formula	space group	system	functional	atomic volume [Å3/atom]
Cr1 Ge2 Sc2	P4/mbm	spin-restricted	r2SCAN	17.2
F6 Pd1 Zr1	R-3	-	r2SCAN	15.4